First-principles data

the gas-phase dissociative ionization e⁻ + Mo(EtCp)2 → Mo(EtCp) + EtCp⁺ + 2 e⁻ was studied in ωB97M-V//ωB97X-D3(BJ) (remark: not checked against measurements; a ground state's spin is unsure), where its reaction threshold energy from thermochemistry at 0 K equals 13.48 eV.
the gas-phase ion-pair dissociation e⁻ + NbF5(PH3) → NbF4(PH3)⁺ + F⁻ + e⁻ was studied in r2SCAN-D4//ωB97X-D3(BJ) (remark: not checked against measurements), where its reaction threshold energy from thermochemistry at 0 K equals 9.35 eV.
the SiF2 + Cl⁻ channel of DEA to gaseous SiF2Cl was studied in CCSD(T)//ωB97X-D3(BJ) (remark: not checked against measurements), where its reaction threshold energy from thermochemistry at 0 K equals -0.94 eV.
the gas-phase ion-pair formation e⁻ + Mn(O2CH)2 → Mn(O2CH)⁺ + O2CH⁻ + e⁻ was studied in B2GP-PLYP-D3(BJ)//ωB97X-D3(BJ) (remark: not checked against measurements), where its reaction threshold energy from thermochemistry at 0 K equals 8.75 eV.
Within B2GP-PLYP-D3(BJ)//ωB97X-D3(BJ), the gas-phase DI channel e⁻ + CFBr2I → 2e⁻ + CFBrI⁺ + Br (remark: this method's mean absolute error is over its lab check's limit) is found to have a reaction threshold energy from thermochemistry at 0 K of 10.21 eV.
the gas-phase dissociative electron attachment e⁻ + SiMe3(NC4H8) → SiMe3 + NC4H8⁻ (ligand: pyrrolidino) was studied in PBE0-D3(BJ)//ωB97X-D3(BJ) (remark: not checked against measurements), where its reaction threshold energy from thermochemistry at 0 K equals 3.39 eV.
Within PBE0-D3(BJ)//ωB97X-D3(BJ), the gas-phase DEA pathway from InCl2(NC4H8) to the fragment anion NC4H8⁻ and its neutral counterpart InCl2 (ligand: pyrrolidino) (remark: not checked against measurements) is found to have a reaction threshold energy from thermochemistry at 0 K of 1.73 eV.
Within PBE0-D3(BJ)//ωB97X-D3(BJ), the gas-phase dissociative ionization e⁻ + Hf(tBu)Cl3 → Hf(tBu)Cl2 + Cl⁺ + 2 e⁻ (remark: not checked against measurements) is found to have a reaction threshold energy from thermochemistry at 0 K of 18.31 eV.
the Co(CO)2 + I⁻ channel of DEA to gaseous CoI(CO)2 was studied in B2GP-PLYP-D3(BJ)//ωB97X-D3(BJ) (remark: not checked against measurements; the double hybrid and the other functionals disagree; spin-contaminated), where its reaction threshold energy from thermochemistry at 0 K equals -1.02 eV.
the gas-phase dissociative electron attachment e⁻ + GeCl2(NEt2) → GeCl(NEt2)⁻ + Cl was studied in ωB97M-V//ωB97X-D3(BJ) (remark: not checked against measurements), where its reaction threshold energy from thermochemistry at 0 K equals 1.41 eV.
the gas-phase ion-pair formation e⁻ + ZnCl2(OMe2) → ZnCl(OMe2)⁺ + Cl⁻ + e⁻ was studied in r2SCAN-D4//ωB97X-D3(BJ) (remark: not checked against measurements), where its reaction threshold energy from thermochemistry at 0 K equals 7.43 eV.
the dissociative (e,2e) reaction of gas-phase GaH(PH3) leading to neutral Ga(PH3) and the H⁺ ion was studied in PBE0-D3(BJ)//ωB97X-D3(BJ) (remark: not checked against measurements), where its reaction threshold energy from thermochemistry at 0 K equals 16.30 eV.
the gas-phase dissociative ionization e⁻ + SiH(SiH3)2 → SiH3SiH⁺ + SiH3 + 2 e⁻ was studied in r2SCAN-D4//ωB97X-D3(BJ) (remark: not checked against measurements), where its reaction threshold energy from thermochemistry at 0 K equals 10.86 eV.
Within ωB97M-V//ωB97X-D3(BJ), the gas-phase ion-pair dissociation e⁻ + MoCl4I → MoCl3I⁺ + Cl⁻ + e⁻ (remark: not checked against measurements) is found to have a reaction threshold energy from thermochemistry at 0 K of 6.85 eV.
the gas-phase dissociative ionization e⁻ + Zr(OtBu) → Zr⁺ + OtBu + 2 e⁻ was studied in B2GP-PLYP-D3(BJ)//ωB97X-D3(BJ) (remark: not checked against measurements; spin-contaminated; an atom's spin-orbit lowering may be too small), where its reaction threshold energy from thermochemistry at 0 K equals 11.53 eV.
the gas-phase dissociative electron attachment e⁻ + PtS2 → PtS + S⁻ was studied in CCSD(T)//ωB97X-D3(BJ) (remark: not checked against measurements), where its reaction threshold energy from thermochemistry at 0 K equals 1.44 eV.
Within PBE0-D3(BJ)//ωB97X-D3(BJ), the gas-phase ion-pair dissociation e⁻ + SOCl → SO⁺ + Cl⁻ + e⁻ (remark: not checked against measurements) is found to have a reaction threshold energy from thermochemistry at 0 K of 9.44 eV.
Within PBE0-D3(BJ)//ωB97X-D3(BJ), the gas-phase dissociative ionization e⁻ + Al(SiMe3)Cl → AlCl⁺ + SiMe3 + 2 e⁻ (remark: not checked against measurements) is found to have a reaction threshold energy from thermochemistry at 0 K of 10.34 eV.
Within r2SCAN-D4//ωB97X-D3(BJ), the gas-phase dissociative electron attachment e⁻ + Si(nPr)F2 → SiF2 + nPr⁻ (remark: not checked against measurements) is found to have a reaction threshold energy from thermochemistry at 0 K of 1.97 eV.
the gas-phase ion-pair formation e⁻ + tBuCOOH → tBu⁺ + HOCO⁻ + e⁻ (parent molecule: pivalic acid) was studied in B2GP-PLYP-D3(BJ)//ωB97X-D3(BJ) (remark: not checked against measurements), where its reaction threshold energy from thermochemistry at 0 K equals 9.07 eV.
Within ωB97M-V//ωB97X-D3(BJ), the gas-phase dissociative electron attachment e⁻ + Rh(Me-amd)(CO)2 → Rh(CO)2⁻ + Me-amd (Me-amd: N,N'-dimethylacetamidinato) (remark: not checked against measurements) is found to have a reaction threshold energy from thermochemistry at 0 K of 1.98 eV.
the gas-phase dissociative ionization e⁻ + Si(NH2)(OMe) → Si(OMe)⁺ + NH2 + 2 e⁻ was studied in ωB97M-V//ωB97X-D3(BJ) (remark: not checked against measurements), where its reaction threshold energy from thermochemistry at 0 K equals 10.54 eV.
Within ωB97M-V//ωB97X-D3(BJ), the gas-phase dissociative ionization e⁻ + Sn(CH2Ph)Cl3 → Sn(CH2Ph)Cl2 + Cl⁺ + 2 e⁻ (remark: not checked against measurements) is found to have a reaction threshold energy from thermochemistry at 0 K of 16.67 eV.
the gas-phase dissociative ionization e⁻ + MoSCl → MoCl + S⁺ + 2 e⁻ was studied in r2SCAN-D4//ωB97X-D3(BJ) (remark: not checked against measurements), where its reaction threshold energy from thermochemistry at 0 K equals 14.89 eV.